Simulation summary

[PBE0-D3(BJ)//ωB97X-D3(BJ)] the gas-phase dissociative electron attachment e⁻ + SiH3 → SiH2 + H⁻ (remark: not checked against measurements): E_th (thermochemical, 0 K) = 2.45 eV
[B2GP-PLYP-D3(BJ)//ωB97X-D3(BJ)] gas-phase dissociative electron attachment e⁻ + InCl3(OMe2) → InCl2(OMe2) + Cl⁻ (remark: not checked against measurements): E_th (thermochemical, 0 K) = 0.42 eV
[B2GP-PLYP-D3(BJ)//ωB97X-D3(BJ)] gas-phase dissociative ionization e⁻ + ZnEt(OSiH3) → ZnEt + SiH3O⁺ (rearranged) + 2 e⁻ (remark: not checked against measurements): E_th (thermochemical, 0 K) = 10.79 eV
[ωB97M-V//ωB97X-D3(BJ)] electron-impact ion-pair formation from gas-phase SeBr4 giving SeBr3⁺ and Br⁻ (remark: not checked against measurements): E_th (thermochemical, 0 K) = 5.70 eV
[B2GP-PLYP-D3(BJ)//ωB97X-D3(BJ)] MoCl4⁻ formation by electron attachment to gas-phase MoCl5 with loss of a neutral chlorine atom (remark: not checked against measurements): E_th (thermochemical, 0 K) = -0.65 eV
[ωB97M-V//ωB97X-D3(BJ)] gas-phase dissociative ionization e⁻ + TiF4(NHMe2) → TiF4⁺ + HNMe2 + 2 e⁻ (remark: not checked against measurements): E_th (thermochemical, 0 K) = 15.33 eV
[r²SCAN-D4//ωB97X-D3(BJ)] gas-phase dissociative electron attachment e⁻ + SnH3(SiMe3) → SnH2(SiMe3) + H⁻ (remark: not checked against measurements): E_th (thermochemical, 0 K) = 2.33 eV
[PBE0-D3(BJ)//ωB97X-D3(BJ)] gas-phase dissociative ionization e⁻ + Rh(acac)3 → Rh(acac)2⁺ + acac + 2 e⁻, acac: acetylacetonato (remark: not checked against measurements; a ground state's spin is unsure): E_th (thermochemical, 0 K) = 10.20 eV